First-principles data

SrCa3Si8 (No. 21) | SCAN (remark: doubtful: it includes the strain energy of another functional's geometry) | ΔH_mix relative to SrSi2 (I41/amd) and CaSi2 (I41/amd): 5.510 meV atom⁻¹